Computed values

Formula; Space group; System; Functional; Result
SrPtSb; P-6m2, hexagonal; +1.5% biaxial strain in the (0001) plane, other dimensions held; GGA-PBEsol; lowest zone-centre optic mode frequency (negative when imaginary) 75.60 cm^-1
cubic dirubidium hexafluoromanganate; -; -; PBE0; largest atomic spin magnetic moment 2.879 μB